Calculated properties

- halite-structured AlN with a cation-site Si occupancy of 2.08% and an anion-site C occupancy of 2.08%, stress-free, Al47SiCN47 SQS supercell, one configuration: r2SCAN (remark: not checked against measurements) lattice constant a 4.040 Å
- AlN with dual cation substitution by B (8.33%) and Gd (8.33%) in the layered-hexagonal (h-BN-type) phase, layers held planar, stress-free, Al40B4Gd4N48 SQS supercell, one configuration: PBEsol (remark: not checked against measurements) lattice constant a 3.324 Å, lattice constant c 4.299 Å
- wurtzite Zn0.67Mg0.33O:Na (8.33% of cation sites) with compensating O vacancies (4.17% of O sites), stress-free, Zn28Mg16Na4O46 SQS supercell, one configuration: HSE06 (remark: not checked against measurements) lattice constant a 3.289 Å, lattice constant c 5.209 Å
- Sr5Ti4O13:Hf (Ruddlesden-Popper structure, 1 Hf in place of Ti per 2 f.u.), unstressed, C2 symmetry, parent RP cell axes ordered a ≤ b: r2SCAN+rVV10 (remark: not checked against measurements) lattice constant a 3.907 Å, lattice constant b 3.907 Å, lattice constant c 36.177 Å, volume per formula unit 276.17 Å³, mean bond angle at the anions that join octahedra 174.1 degrees